First-principles data

Within HSE, Ba5SrLa2Cd8 in I4/mmm is found to have a heat of formation of -0.32 eV/atom. Within r²SCAN, SrZn4Sb4 in I4/m (remark: doubtful: it includes the strain energy of another functional's geometry) is found to have a heat of formation of -0.12 eV/atom. Within r2SCAN+rVV10, V4S2Te3Se3 in Pm is found to have a heat of formation of -0.74 eV/atom. Within GGA-PBEsol, InPF6 in R-3 is found to have a heat of formation of -2.42 eV/atom.